- amorphous InGaZnO4 of low density (5.53 g/cm³), In atom (neighbours O at 2.01, 2.02, 2.10 and 2.24 Å; nearest metal Zn at 3.09 Å; 2.17 Å from the defect) at an O vacancy (charge +2; the missing O was bonded to 2 In and 1 Ga; nearest metals In at 2.2 Å, Ga at 2.3 Å, In at 2.4 Å, In at 3.3 Å and Ga at 3.6 Å): LAK ΔSCF on r2SCAN geometries (remark: not checked against measurements; a learned potential made the glass; without the cell's charged background, about 0.2 eV higher per unit of positive charge) In 3d BE shift vs. mean In BE of the defect-free film 0.83 eV